GGA-PBEsol gives tetragonal Co4Ir [I4/m, No. 87] a ΔEf of 0.04 eV atom⁻¹. HSE predicts that AuAgGe4P4 [P2/c] has a calculated band gap Eg of 0.00 eV.